| crystal | space group | system | functional | remark | result |
|---|---|---|---|---|---|
| 4H-SiC | P63mc | In on Si's site, 4H polytype, charge 0, spin 1/2, on the hexagonal site of Si, about C1 symmetry, nucleus: C with 4 Si at 1.88 to 1.89 Å, 5.93 Å from the atom with the most spin | r2SCAN on HSE06 geometries | - | net spin on the atom (in its Voronoi cell) 0.074 electrons |
| c-Si | - | Os interstitial, charge +1, spin 1/2, about D2d symmetry, nucleus: Si with 4 Si at 2.35 to 2.36 Å, 4.5 Å from the atom with the most spin, mean of 8 alike | r2SCAN on HSE06 geometries | sensitive to the k-mesh | net spin on the atom (in its Voronoi cell) 0.004 electrons |
| monoclinic HfO2 | P21/c | Ti on Hf's site next to a vacancy of O, charge -1, spin 1/2, on the O site with 3 Hf at a mean 2.08 Å, about C1 symmetry, nucleus: Ti with 6 O at 2.04 to 2.41 Å, part of the defect and with the most spin | HSE | - | net spin on the atom (in its Voronoi cell) 1.056 electrons; net s spin on the atom (in its PAW sphere) 0.011 electrons; net p spin on the atom (in its PAW sphere) 0.010 electrons; net d spin on the atom (in its PAW sphere) 0.955 electrons |